otherwise H-terminated Si(001)-2×1, band of the Si-Cl stretch of Cl bonded to Si (mixed with the motion of the slab's own bonds; one mode per cell) at the reacting site before the step Cl* + H* → HCl(g) (with both atoms from the first of two neighbouring top atoms that aren't dimerised (SiH-Cl and GeH-H); each site atom also has an outer H), lateral cell size 2.4 nm² by GGA-PBEsol (remark: not checked against measurements; rough, from few k-points) → integrated IR absorption intensity per cell, summed over both in-plane polarisations 8.6 km/mol
α-cristobalite SiO2(101) with 4.9 single silanols per nm², band of the O-H stretch of weakly hydrogen-bonded OH bonded to Si (2 modes per cell) at the reacting site before the step O-H* + SiMe2(NMe2)2 → O-SiMe(NMe2)2* + CH4, 1.6 nm² cell by rev-vdW-DF2 (remark: not checked against measurements) → infrared intensity I$_⊥$ (per cell, field perpendicular to the surface plane) 33 km/mol